{"formula": "zinc-blende GeSi", "sg": "F-43m, cubic", "case": "Au_Ge, in the growth that favours it most, with chemical potentials relative to the elements of -0.02 eV for Au and 0 eV for Ge", "xc": "r²SCAN with HSE06 band edges", "remark": "the defect may not keep this charge in a larger cell; not checked against measurements", "energy of formation for net charge -3 with the electron chemical potential at the VBM [eV]": 4.64}